LAK on r2SCAN geometries run on amorphous InGaZnO4 of low density (5.24 g/cm³), O atom (neighbours Ga at 1.88 Å (which has 4 O), Zn at 1.92 Å (4 O), Ga at 1.94 Å (4 O), Ga at 2.34 Å (5 O); 2.44 Å from the defect) at an O vacancy holding two H (charge +1; as two H on metals; the missing O was bonded to 2 In and 2 Zn; nearest metals In at 2.0 Å, In at 2.2 Å, Zn at 2.2 Å, Zn at 2.3 Å and Ga at 3.4 Å) (remark: a learned potential made the glass; this form is never the stable one in HSE06) finished: ¹⁷O isotropic hyperfine coupling constant = -24.4 MHz, smallest-magnitude ¹⁷O A-tensor principal component = -9.1 MHz, principal ¹⁷O hyperfine coupling constant of intermediate magnitude = -9.6 MHz, ¹⁷O hyperfine principal value (largest in magnitude) = -54.5 MHz